[DD-r2SCAN] wurtzite ZnO in No. 186, zinc-site chromium, global-minimum configuration found for each charge state (remark: not checked against measurements): relaxation volume ΔV_rel of the +1 charge state, Fermi energy at the valence band edge = 2.0 Å³, Ω_rel for q = +1 with EF at the conduction-band minimum = 4.5 Å³, ∂E^f/∂ε_biax, (001) plane, tensile ε > 0, q = +1, EF = VBM = -79 meV/%, dE_f/dε for uniaxial stress ∥ [100] (ε > 0 in tension, q = +1, EF = E_VBM, min. over orientations) = -49 meV/%, max. dE_f/dε over orientations (uniaxial stress ∥ [100], tensile ε > 0, q = +1, EF = E_VBM) = -8 meV/%